HfO2(-111) (monoclinic, hydroxylated, terminal OH 2.3/nm², bridging OH 2.3/nm²), reaction O-H* + HfCl4 → O-HfCl3* + HCl at a full inhibitor layer of butanethiol (bound by BuSH + OH* → C4H9S* + H2O; 3.8 per nm²), in-plane cell area 1.31 nm², pressure of the gas 10 Pa by transition-state theory on rev-vdW-DF2//r2SCAN+rVV10 (remark: not checked against measurements; from a constrained structure, not a true saddle; other bonds change too; the true top may be higher; with estimated vibrations) → log10 of the net rate per site in s⁻¹ at 150 °C, ignoring competing reactions -10.7, log10 of the net rate per site in s⁻¹ at 250 °C, ignoring competing reactions -8.9, log10 of the net rate per site in s⁻¹ at 350 °C, ignoring competing reactions -7.7